| formula | symmetry | system | theory | remark | result |
|---|---|---|---|---|---|
| α-cristobalite SiO2(101) with 4.9 single silanols per nm² | - | band of the Si-O stretch of OH bonded to Si (mixed with the motion of the slab's own bonds; one mode per cell) at the reacting site before the step O-HfCl3* + H2Se → O-HfCl2(SeH)* + HCl (earlier: HfCl4 binds at O-H and loses Cl as HCl), 1.6 nm² cell | GGA-PBEsol | such values missed their lab check in r2SCAN+rVV10 | harmonic wavenumber 953 cm-1 |
| HfZrO4 | Pc | Ti on Hf's site next to interstitial H, polar orthorhombic phase, Hf and Zr in alternate (001) planes, charge 0, spin 1/2, about C1 symmetry, nucleus: Ti with 7 O at 2.08 to 2.36 Å and 1 H at 2.30 Å, part of the defect and with the most spin | PBEsol on HSE06 geometries | not checked against measurements | quadrupole coupling eQVzz/h of ⁴⁷Ti 49.6 MHz |